When Li2TeO4 (P21/c) is calculated with the learned potential PET-MAD, at its own relaxed structure and not DFT's, the ΔE_MLIP vs. competing phases (all phases MLIP-relaxed) is 23 meV atom⁻¹.